According to DD-RSH-CAM, Al substituting for Hf in HfSiO4 [I4_1/amd, tetragonal] has a distance between Al and its nearest neighbor O in the +1 charge state of 1.85 Å, a displacement of Al from the lattice site in charge state +1 of 0.47 Å, a distance between Al and its nearest neighbor O in the -1 charge state of 1.96 Å and a displacement of Al from the lattice site in charge state -1 of 0.31 Å. At the r2SCAN level, an interstitial Al atom in ferroelectric LiTaO3 (remark: the guest may have taken a host atom's site) shows a distance between Al and its nearest neighbor O in the +3 charge state of 1.89 Å. According to DD-RSH-CAM, Al substituting for Ti in rhombohedral BaTiO3 [R3m, rhombohedral] has a distance between Al and its nearest neighbor O in the +1 charge state of 1.79 Å, a displacement of Al from the lattice site in charge state +1 of 0.31 Å, a distance between Al and its nearest neighbor O in the -1 charge state of 1.92 Å and a displacement of Al from the lattice site in charge state -1 of 0.03 Å. At the HSE06 level, Al substituting for Ta in B-Ta2O5 shows a distance between Al and its nearest neighbor O in the 0 charge state of 1.79 Å, a displacement of Al from the lattice site in charge state 0 of 0.19 Å, a distance between Al and its nearest neighbor O in the -1 charge state of 1.87 Å, a displacement of Al from the lattice site in charge state -1 of 0.19 Å, a distance between Al and its nearest neighbor O in the -2 charge state of 1.83 Å and a displacement of Al from the lattice site in charge state -2 of 0.10 Å. According to r2SCAN, an interstitial Al atom in hexagonal La2O3 [P-3m1, trigonal] has a distance between Al and its nearest neighbor O in the +3 charge state of 1.75 Å and a distance between Al and its nearest neighbor O in the +1 charge state of 1.82 Å. At the r2SCAN level, Al substituting for Nb in zeta-Nb2O5 shows a distance between Al and its nearest neighbor O in the 0 charge state of 1.79 Å, a displacement of Al from the lattice site in charge state 0 of 0.16 Å, a distance between Al and its nearest neighbor O in the -1 charge state of 1.84 Å, a displacement of Al from the lattice site in charge state -1 of 0.23 Å, a distance between Al and its nearest neighbor O in the -2 charge state of 1.85 Å and a displacement of Al from the lattice site in charge state -2 of 0.18 Å. At the r2SCAN level, Al substituting for Zn in Zn2SnO4 [P4_122, tetragonal] (on the 4a site with 6 O neighbours at a mean 2.13 Å) shows a distance between Al and its nearest neighbor O in the +1 charge state of 1.90 Å and a displacement of Al from the lattice site in charge state +1 of 0.08 Å. According to r2SCAN, interstitial Al in monoclinic ZrO2 [P21/c] has a distance between Al and its nearest neighbor O in the +3 charge state of 1.79 Å, a distance between Al and its nearest neighbor O in the +2 charge state of 1.81 Å and a distance between Al and its nearest neighbor O in the +1 charge state of 1.77 Å. According to DD-RSH-CAM, Al substituting for Si in α-quartz SiO2 [P3_221, trigonal] has a distance between Al and its nearest neighbor O in the +3 charge state of 1.63 Å, a displacement of Al from the lattice site in charge state +3 of 0.34 Å, a distance between Al and its nearest neighbor O in the +1 charge state of 1.64 Å, a displacement of Al from the lattice site in charge state +1 of 0.12 Å, a distance between Al and its nearest neighbor O in the 0 charge state of 1.67 Å and a displacement of Al from the lattice site in charge state 0 of 0.24 Å. At the HSE06 level, Al on Si's site in ZrSiO4 [I41/amd] shows a distance between Al and its nearest neighbor O in the 0 charge state of 1.70 Å, a displacement of Al from the lattice site in charge state 0 of 0.16 Å, a distance between Al and its nearest neighbor O in the -1 charge state of 1.73 Å and a displacement of Al from the lattice site in charge state -1 of 0.00 Å. At the DD-RSH-CAM level, Al substituting for Sr in cubic SrTiO3 [Pm-3m, cubic] shows a distance between Al and its nearest neighbor O in the +1 charge state of 1.81 Å, a displacement of Al from the lattice site in charge state +1 of 1.17 Å, a distance between Al and its nearest neighbor O in the 0 charge state of 1.82 Å and a displacement of Al from the lattice site in charge state 0 of 1.19 Å. According to HSE06, an interstitial Al atom in tetragonal HfO2 (remark: this charge state isn't settled) has a distance between Al and its nearest neighbor O in the +3 charge state of 1.85 Å, a distance between Al and its nearest neighbor O in the +2 charge state of 1.83 Å and a distance between Al and its nearest neighbor O in the +1 charge state of 1.83 Å. At the DD-RSH-CAM level, Al on Ga's site in α-Ga2O3 [R-3c] shows a distance between Al and its nearest neighbor O in the +2 charge state of 1.79 Å, a displacement of Al from the lattice site in charge state +2 of 0.28 Å, a distance between Al and its nearest neighbor O in the +1 charge state of 1.86 Å, a displacement of Al from the lattice site in charge state +1 of 0.20 Å, a distance between Al and its nearest neighbor O in the 0 charge state of 1.88 Å and a displacement of Al from the lattice site in charge state 0 of 0.04 Å. At the r2SCAN level, Al substituting for Cu in cuprite (Cu2O) shows a distance between Al and its nearest neighbor O in the +2 charge state of 1.75 Å, a displacement of Al from the lattice site in charge state +2 of 0.60 Å, a distance between Al and its nearest neighbor O in the +1 charge state of 1.77 Å, a displacement of Al from the lattice site in charge state +1 of 0.62 Å, a distance between Al and its nearest neighbor O in the 0 charge state of 1.78 Å and a displacement of Al from the lattice site in charge state 0 of 0.62 Å. At the HSE06 level, interstitial Al in Pb2ZrTiO6 [R3m] (remark: this charge state isn't settled) shows a distance between Al and its nearest neighbor O in the +3 charge state of 1.81 Å, a distance between Al and its nearest neighbor O in the +2 charge state of 1.80 Å and a distance between Al and its nearest neighbor O in the +1 charge state of 1.84 Å. According to r2SCAN, interstitial Al in rutile GeO2 [P42/mnm] has a distance between Al and its nearest neighbor O in the +3 charge state of 1.75 Å.